- CaNi4Sn2 (I4/mcm), Fe substitutional on Ni, on 1 of 16 sublattice sites: r2SCAN+rVV10 (remark: doubtful: it includes the strain energy of another functional's geometry) substitutional energy 0.77 eV
- MgLa2GeO6 (R-3), Cr substituting for Ge, 1 in 4: r2SCAN substitutional energy -0.53 eV